DFT results

Q: What does r2SCAN+rVV10 give for Ga replacing Mn (Ga_{Mn}) in Br4CdMn (R-3m, No. 166) (substituted fraction x = 1/4) (remark: doubtful: the moment doesn't fit the electron count, so bands are partly filled on this k-mesh)?
A: The total magnetic moment per cell is 14.23 μB and the maximum site-projected spin moment is 4.504 μB.

Q: What does rMS-RPBEl give for Ti replacing Y (Ti_{Y}) (site 2 of 2) in La3O9ScY2 (Cm, No. 8) (substituted fraction x = 1/4) (remark: doubtful: the cell may not be fully relaxed)?
A: The total magnetic moment per cell is 0.999 μB and the maximum site-projected spin moment is 0.294 μB.

Q: What does GGA-PBEsol give for C replacing O (C_{O}) (site 1 of 4) in orthorhombic LaO4Ta (x_C = 6.25%)?
A: The total magnetic moment per cell is 2 μB and the maximum site-projected spin moment is 0.974 μB.

Q: What does DD-RSH-CAM give for Bi replacing S (Bi_{S}) (next to 1 S) in BaPd2S4 (P2_1/m, No. 11) (substituted fraction x = 1/16)?
A: The total magnetic moment per cell is 1 μB.

Q: What does r²SCAN give for a neutral H interstitial in Sc6IrO12 (R-3) (38-atom cell)?
A: The total magnetic moment per cell is 5 μB and the maximum site-projected spin moment is 1.313 μB.

Q: What does TASK give for a neutral Al vacancy (V_{Al}) in AlMnSi (Pnma, No. 62) (24-site supercell) (remark: doubtful: the moment doesn't fit the electron count, so bands are partly filled on this k-mesh)?
A: The total magnetic moment per cell is 13.22 μB and the maximum site-projected spin moment is 2.446 μB.

Task: estimate the GGA-PBEsol result for Zn substituting for Si (site 1 of 8) in 24R-SiC (R3m) (4.17% Zn) (remark: doubtful: the cell isn't fully relaxed).
Answer: total magnetic moment per cell 0.876 μB and maximum site-projected spin moment 0.129 μB

Q: What does GGA-PBEsol give for La replacing Zr (La_{Zr}) in scheelite-type GeO4Zr (substituted fraction x = 1/4)?
A: The total magnetic moment per cell is 1 μB and the maximum site-projected spin moment is 0.121 μB.